Computed values

Q: What does rev-vdW-DF2 give for the loss of one F atom from adsorbed CF₂ to the W(110) surface, leaving CF* and F* (remark: this method missed its lab check; no saddle, as the path falls straight to the products; the top lies below the separated reactants or products)?
A: The barrier along the proposed path, relative to the adsorbed reactant is -0.02 eV.

Task: estimate the LAK ΔSCF on r²SCAN geometries result for an O atom (neighbours Ga at 1.82 Å (which has 4 O), Zn at 1.94 Å (3 O), Zn at 1.96 Å (4 O); 2.62 Å from the defect) at interstitial H (charge -1; as H on metal; nearest metals Zn at 1.7 Å, Zn at 1.8 Å, Zn at 2.9 Å, In at 3.0 Å and Ga at 3.6 Å) in low-density amorphous InGaZnO₄ (5.24 g/cm³) (remark: not checked against measurements; a learned potential made the glass; usually not the lowest form at this charge; includes a lasting rearrangement of the glass; without the cell's charged background, about 0.2 eV higher per unit of positive charge).
Answer: ΔBE(O 1s) relative to the O mean in the defect-free film -0.71 eV

Q: What does r²SCAN ΔSCF on r²SCAN+rVV10 geometries give for a surface Ti atom (bonded to 7 Si, and to O of the adsorbate; 0.1 Å below the adsorbate-free surface's top heavy atom) beside reacted O3 (split into 3 × O (on Si and Ti)) on clean C54 TiSi₂(001) surface (coverage 0.64 per nm²) (remark: its lab check passed, but had no case like this; the thin slab distorts; the surface is metastable, as it has a lower form; its calibration, in a metal, may not carry over; other products may be lower)?
A: The Ti 2p3/2 core-level binding energy (CLBE, Fermi-level reference, aligned to one measured peak) is 453.73 eV.

Task: estimate the LAK + Landauer transport result for the asymmetric 22° boundary between (10 9̄ 1̄ 7)- and (5 1̄1 6 7)-terminated grains of hcp Ru (remark: the same calculation in r2SCAN missed its lab check).
Answer: specific resistance (resistance × area) 0.664 fΩ m², mean probability of electron backscattering into the (10 9̄ 1̄ 7) grain for incidence from that grain 50.8 %, mean probability of electron backscattering into the (5 1̄1 6 7) grain for incidence from that grain 52.0 % and Landauer conductance divided by cross-sectional area 0.7740 ×10¹⁵ S/m²

Task: estimate the transition-state theory on rev-vdW-DF2//r²SCAN+rVV10 result for the etch step (*O)3Si(OH) + HBr(g) → (*O)3SiBr + H2O(g) (HBr replacing OH) on a-SiO₂ with 4.1 OH/nm² (at a site where one Si atom starts bonded to O at 1.59, O at 1.61, O at 1.64, O at 1.65 Å, 1.45 nm² cell) (remark: r2SCAN+rVV10 missed its lab check on barriers; a lower path may exist; one patch of a glass that a learned potential made; one site of one small amorphous model; the surface is metastable, as it has a lower form).
Answer: log10 of the rate per empty site in s⁻¹ for gas-phase reactant at 1 Torr crossing the barrier at 25 °C -15.8, log10 of the rate per empty site in s⁻¹ for gas-phase reactant at 1 Torr crossing the barrier at 250 °C -7.9, log10 of the rate per empty site in s⁻¹ for gas-phase reactant at 1 Torr crossing the barrier at 600 °C -3.5, log10 of the kinetic constant in s⁻¹ for the adsorbed molecule passing over the barrier at 25 °C -12.5, log10 of the kinetic constant in s⁻¹ for the adsorbed molecule passing over the barrier at 250 °C -1.6 and log10 of the kinetic constant in s⁻¹ for the adsorbed molecule passing over the barrier at 600 °C 4.3

Q: What does PBEsol on r²SCAN+rVV10 geometries give for a freestanding 10-cation-layer (010) slab cleaved from bulk C2/m β-Ga₂O₃ (indexed on a 12.2 × 3.0 × 5.8 Å cell, with 7 H2O taken up on each face per 69 Å² cell) (remark: not checked against measurements)?
A: The energy relative to the bulk β (C2/m) phase and free H2O at 0 K is -122.8 meV per cation.

Q: What does LAK on r²SCAN geometries give for Ge (Fd-3m) substitutionally doped with 1.4×10²¹ cm⁻³ Pb (3.12 at.%) (periodic array of neutral dopants, at the undoped r2SCAN lattice, no spin-orbit coupling, conduction band edge taken at L) (remark: not checked against measurements)?
A: The zone-folding-corrected conduction-band group velocity relative to the undoped band's, at the Fermi level that one electron per dopant would give is 1.01, the fraction of spectral weight remaining in the unfolded conduction band at the one-electron-per-dopant filling level is 96 %, the Pb-projected weight of the conduction band at the EF expected for one electron per dopant is 3.4 % and the projected weight of the undoped conduction band on the atom to be replaced, at the level one electron per dopant would reach is 3.1 %.

Q: What does DD-RSH-CAM give for Cᵢ in zinc-blende GaP [F4̄3m, cubic] (remark: a lower state may be missing; this method missed its lab check on levels)?
A: The photoluminescence linewidth at 300 K for recombination of a conduction-band electron with the defect in charge state +1 is 0.26 eV.